compound	case	functional	remark	result
amorphous Y2O3	one triplet O2 molecule, at one cell's bottleneck, centred 1.6 Å from the nearest atom of the undisturbed glass, closest contact O to O 2.18 Å, at the transition state	r2SCAN+rVV10	a learned potential made the glass; bonds of the glass change; the search can miss sites where the gas takes an electron or reacts; for the intact gas, which may also react with the glass; the gas reacts beyond the saddle; counted from a lower form of the glass; the gas is partly an ion, which semilocal DFT favours; some of the gas's spin passes to the glass; one of the path's saddles is unconfirmed, so the barrier may be too low; a lower path may be missing	net Bader charge on the molecule -0.64 e; ratio of the molecule's spin magnetic moment to its gas-phase value 0.64; intramolecular bond distance 1.288 Å; maximum atomic displacement of the glass 1.20 Å; glass-network distortion energy ΔE_dist 1.45 eV
a-La₂Si₂O₇	one H2O molecule, at rest in the deepest energy well of a single cell, centered 1.25 Å from the closest atom of the undisturbed matrix, with a closest contact of 1.49 Å between H and O	r2SCAN+rVV10	a learned potential made the glass; bonds of the glass change; for the intact gas, which may also react with the glass; counted from a lower form of the glass	net Bader charge on the molecule -0.05 e; maximum intramolecular bond distance 1.023 Å; maximum atomic displacement of the glass 2.23 Å; glass-network distortion energy ΔE_dist 0.36 eV